First-principles data

A neutral Te vacancy (site 2 of 4) in WMo3Se4Te4 in Pm (24-atom cell, from the pure elements) was studied in rev-vdW-DF2, where its defect formation energy equals 2.78 eV. A neutral vacant Ge site (next to 3 Ge and 1 Si) in ordered Sn0.375Si0.125Ge0.5 in No. 156 (supercell size: 32 atoms, reference: pure elements) was studied in LDA, where its defect formation energy equals 2.28 eV. Within PBE+D3(BJ), a neutral Ga vacancy (site 1 of 2) in Ga2Al2BP5 in Cm (30-atom cell, from the pure elements) (remark: doubtful: it includes the strain energy of another functional's geometry) is found to have a defect formation energy of 4.07 eV. A neutral S-on-W antisite in S3 Se1 Ta1 W1 in No. 156 (supercell size: 24 atoms, reference: pure elements) was studied in PET-MAD-S 1.6 (machine-learned potential) (remark: doubtful: it includes the strain energy of another functional's geometry), where its defect formation energy equals 5.74 eV. A neutral Al-on-Ga antisite (site 6 of 7) in ordered Ga0.875Al0.125P in No. 156 (supercell size: 48 atoms, reference: pure elements) was studied in MACE-MPA-0 (machine-learned potential), where its defect formation energy equals -0.38 eV. Within SCAN, a neutral vacant Al site (3-fold site) in Al2 C1 S1 in No. 160 (supercell size: 28 atoms, reference: pure elements) (remark: doubtful: it includes the strain energy of another functional's geometry) is found to have a defect formation energy of 5.56 eV. A neutral vacant W site in Mo1 Si6 W2 in No. 12 (supercell size: 27 atoms, reference: pure elements) was studied in PBE, where its defect formation energy equals 3.14 eV. A neutral N vacancy (next to 1 Al) in In2YAlN4 in P3m1 (under +1.5% of biaxial strain in the (0001) plane (on the ordered crystal's own axes), 32-atom cell, from the pure elements) was studied in PET-OMat-S (machine-learned potential), where its defect formation energy equals 3.14 eV. A neutral Te vacancy (site 2 of 3) in Ga2TeSe in Cm (36-atom cell, from the pure elements) was studied in SCAN (remark: doubtful: it includes the strain energy of another functional's geometry), where its defect formation energy equals 2.45 eV. Within PBE, a neutral Cd-on-Zn antisite in ordered Cd0.75Zn0.25S in No. 156 (supercell size: 32 atoms, reference: pure elements) is found to have a defect formation energy of 0.16 eV. Within PBEsol, the neutral B interstitial in ordered Mg1.5Zn0.5In in No. 189 (supercell size: 36 atoms, reference: pure elements) (remark: doubtful: it includes the strain energy of another functional's geometry) is found to have a defect formation energy of 1.60 eV. Within PET-OMat-S (machine-learned potential), a neutral Ag vacancy in NaAg2 in Fd-3m (24-atom cell, Ag-rich) is found to have a defect formation energy of 0.70 eV.